Computed values

r2SCAN predicts that CuPbF₆ (#148) has a V/N of 13.9 A^3/atom.